{"compound": "Fr2CoCrS4", "space_group": "Fddd", "method": "r2SCAN+rVV10", "magnitude of the Co spin magnetic moment with spin-orbit coupling [Bohr magnetons]": 2.15, "magnitude of the Cr spin magnetic moment with spin-orbit coupling [Bohr magnetons]": 1.69, "total spin moment (SOC included) [μB per formula unit]": 1.00}
{"compound": "Na2RaFeV2O8", "space_group": "C2/m, No. 12", "method": "r2SCAN+U", "magnitude of the Fe spin magnetic moment with spin-orbit coupling [Bohr magnetons]": 3.46, "total spin moment (SOC included) [μB per formula unit]": 4.00}
{"compound": "La4Ce3AcN8", "space_group": "R-3m", "method": "DFT-r2SCAN", "magnitude of the Ce spin magnetic moment with spin-orbit coupling [Bohr magnetons]": 0.52}
{"compound": "Ca2CoHfO6", "space_group": "P2_1/c, No. 14", "method": "r2SCAN+U", "magnitude of the Co spin magnetic moment with spin-orbit coupling [Bohr magnetons]": 1.00}